Calculated properties

Formula & Method & Shortest interfacial Si–Cu bond, adsorbate Si to surface Cu [Å] \\
\hline
Si adatom on Cu(111) & rev-vdW-DF2 & 2.29 \\